revTPSS predicts that Ga3Al2PSb4 (R3m) has a density of electronic states g(E) within roughly 0.2 eV on either side of the Fermi level of 0.035 states/eV per atom.
EAM (force field) gives CuPt (#123) a mean atomic volume of 12.8 Å³ per atom.
r²SCAN gives ordered In$_{0.25}$Ga$_{0.5}$Al$_{0.25}$Sb (#8) a heat of formation of -0.23 eV per atom.
HISS gives Bi$_2$KMg$_4$Sb (#123) a calculated minimum vertical band gap of 1.428 eV.
LAK gives Ti3Rh (Pm-3n) a density of electronic states g(E) within roughly 0.2 eV on either side of the Fermi level of 1.338 states/eV per atom.
PBEsol predicts that CaYIr4 (F-43m) (remark: without LO-TO splitting) has a top zone-centre optical mode of 227 cm⁻¹.
HSE06 predicts that GaPd$_7$ (#225) has an incompressibility of 175 GPa.
HSE06+D3(BJ) gives In2Ga2S3Se (Cm) (+1% biaxial strain in the (100) plane) (remark: without LO-TO splitting) a top zone-centre optical mode of 345 cm⁻¹.